Q: What does RPBE//rev-vdW-DF2 give for the reaction Al(CH3)2Cl2* → Al(CH3)2Cl* + Cl* on Al-terminated D023-ZrAl3(110)?
A: The ETS − EIS, with the adsorbed reactant as initial state is 0.60 eV.

Q: What does r2SCAN+rVV10//rev-vdW-DF2 give for the reaction Mo(N(CH3)2)4* → Mo(N(CH3)2)3* + N(CH3)2* on Mo(321) precovered with 10.8 O per nm² (surface cell area 1.67 nm²) (remark: the same calculation in rev-vdW-DF2 missed its lab check on clean surfaces' barriers; the layer rearranges into a higher form than its reference, and a lower one may exist; the barrier may be far too high, as the path may not begin at the reactant's lowest pose)?
A: The ETS − EIS, with the adsorbed reactant as initial state is 0.61 eV.

Task: estimate the rev-vdW-DF2 result for Si3H8* → SiH3SiH2* + SiH3* on PF3-precovered (2.6 nm⁻²) Ni/Si-terminated NiSi(111) (surface cell area 1.16 nm²) (remark: this method missed its lab check on clean surfaces' barriers; an adsorbed state may be short-lived; the layer rearranges into a higher form than its reference, and a lower one may exist; a lower path, on which other bonds change too, may exist).
Answer: ETS − EIS, with the adsorbed reactant as initial state 1.03 eV

Task: estimate the rev-vdW-DF2 result for the reaction RhF6* → RhF5* + F* on Si-terminated MnP-type RhSi(011) (axes b < a < c) precovered with 7.6 CH3 per nm² (1.58 nm² cell) (remark: this method missed its lab check on clean surfaces' barriers; the layer rearranges into a higher form than its reference, and a lower one may exist; the search may have missed a lower arrangement of the layer).
Answer: ETS − EIS, with the adsorbed reactant as initial state 0.29 eV and transition-state energy relative to that on the clean surface, both referenced to the gas phase 1.57 eV

Task: estimate the optB88-vdW//rev-vdW-DF2 result for the reaction Ti(CH2)* → Ti* + CH2* on Si/Ti-terminated Ti5Si3(0001) (remark: the same calculation in rev-vdW-DF2 missed its lab check; the program warned about an electronic state; the saddle has no imaginary mode on a rigid slab).
Answer: ETS − EIS, with the adsorbed reactant as initial state 0.03 eV

Task: estimate the optB88-vdW//rev-vdW-DF2 result for Ru(acac)2(CO)2(ads) → Ru(CH3C(O)CHC(CH2)O)(acac)(CO)2(ads) + H(ads) on B-precovered Ru(10-15) (10.6 B/nm²) (1.69 nm² cell, acac: acetylacetonate) (remark: the same calculation in rev-vdW-DF2 missed its lab check on clean surfaces' barriers; the surface itself rearranges; the search may have missed a lower arrangement of the layer).
Answer: ETS − EIS, with the adsorbed reactant as initial state 0.51 eV

Q: What does r2SCAN+rVV10//rev-vdW-DF2 give for the conversion of cyclo[CH(SiI2)CHCHCHCH]* to cyclo[CH(SiI)CHCHCHCH]* plus I* on the (210)-oriented, Si-terminated HfSi slab (axes b < c < a) (remark: the same calculation in rev-vdW-DF2 missed its lab check)?
A: The ETS − EIS, with the adsorbed reactant as initial state is 0.02 eV.

Task: estimate the r2SCAN+rVV10//rev-vdW-DF2 result for the reaction Al(CH3CH(CH2)CH3)(EtCp)* → Al(CH3CH(CH2)CH3)* + (EtCp)* on Al/Ru-terminated RuAl(110) (remark: the same calculation in rev-vdW-DF2 missed its lab check; an adsorbate's ring lies on the surface, and has nearly left its metal; the slab's lower magnetic state isn't used).
Answer: ETS − EIS, with the adsorbed reactant as initial state 0.15 eV

Task: estimate the rev-vdW-DF2 result for the reaction Pt(CH2CHCH2)(CH2CHCH)* → Pt(CH2CHCH2)* + CH2CHCH* on Si-terminated PtSi(011) (axes b < a < c) (remark: this method missed its lab check; the barrier may be far too high, as the path may not begin at the reactant's lowest pose).
Answer: ETS − EIS, with the adsorbed reactant as initial state 0.36 eV

Task: estimate the RPBE//rev-vdW-DF2 result for the reaction SiHCH3* → CH3* + SiH* on Co/Si-terminated CoSi2(110).
Answer: ETS − EIS, with the adsorbed reactant as initial state 0.98 eV

Task: estimate the RPBE//rev-vdW-DF2 result for the reaction Ti(cyclo[CCHCHCHCHCH])* → Ti* + cyclo[CCHCHCHCHCH]* on Si/Ti-terminated C54-TiSi2(131) (axes a < b < c).
Answer: ETS − EIS, with the adsorbed reactant as initial state 1.79 eV

Task: estimate the optB88-vdW//rev-vdW-DF2 result for the reaction Cu(hfac)(vtms)* → Cu(hfac)* + vtms* on Al-terminated θ-CuAl2(001) precovered with 13.7 H per nm² (1.83 nm² cell, hfac: hexafluoroacetylacetonate, vtms: vinyltrimethylsilane, SiC5H12) (remark: the same calculation in rev-vdW-DF2 missed its lab check on clean surfaces' barriers; the surface itself rearranges; the layer rearranges into a higher form than its reference, and a lower one may exist; it may split as it lands; the barrier may be far too high, as the path may not begin at the reactant's lowest pose; the saddle has no imaginary mode on a rigid slab; may include a further rebuilding of the surface; further bonds break past the saddle).
Answer: ETS − EIS, with the adsorbed reactant as initial state 1.36 eV

Task: estimate the rev-vdW-DF2 result for the loss of one H atom from adsorbed CH3N(C)CH2C(CH3)O to the Ni(111) surface, leaving CH3N(C)CH2C(CH2)O* and H* (remark: this method missed its lab check).
Answer: ETS − EIS, with the adsorbed reactant as initial state 0.52 eV

Task: estimate the r2SCAN+rVV10//rev-vdW-DF2 result for RhCl(PF3)2* → Rh(PF3)2* + Cl* on Rh(211) precovered with 7.9 O/nm² (surface cell area 1.78 nm²) (remark: the same calculation in rev-vdW-DF2 missed its lab check on clean surfaces' barriers; the surface itself rearranges; the layer rearranges into a higher form than its reference, and a lower one may exist; it may split as it lands; the barrier may be far too high, as the path may not begin at the reactant's lowest pose; the saddle has no imaginary mode on a rigid slab; the slab's lower magnetic state isn't used).
Answer: ETS − EIS, with the adsorbed reactant as initial state 0.56 eV

Q: What does optB88-vdW//rev-vdW-DF2 give for the transfer of CH3N(CH3)CH2CHN(CH3)CH3 from adsorbed Ni(CH3N(CH3)CH2CHN(CH3)CH3) onto the Al-terminated NiAl(100) surface leaving Ni as an adatom (remark: the same calculation in rev-vdW-DF2 missed its lab check)?
A: The ETS − EIS, with the adsorbed reactant as initial state is 1.18 eV.

Q: What does optB88-vdW//rev-vdW-DF2 give for the reaction Hf(NH3)Cp2Cl* → Hf(NH2)Cp2Cl* + H* on Hf/N-terminated HfN(100) (remark: the same calculation in rev-vdW-DF2 missed its lab check)?
A: The ETS − EIS, with the adsorbed reactant as initial state is 0.84 eV.